With r²SCAN, we obtain for Ni at the Rh/TiN coincidence phase boundary with (111) planes facing each other and Ti-terminated TiN (one solute atom per 1.00 nm², matched at 16:13 surface cells, rotated by 13.9°, TiN strained by -0.4% and -0.4%) (remark: not checked against measurements; an idealized interface, with no sites tried inside the TiN; the conductor would break within itself first) a free-surface segregation energy, solute on the TiN fracture surface, referenced to a substitutional site in bulk rhodium (negative if bound) of 0.07 eV.
With r²SCAN, we obtain for Mg solute atom at the Σ3 (112) symmetric tilt grain boundary about [1-10] in fcc Rh (one solute atom per 0.71 nm²) (remark: not checked against measurements) a segregation energy to the free surface, referenced to a substitutional solute in bulk Rh, without solute migration to another surface site after cleavage (negative favours segregation) of -0.40 eV.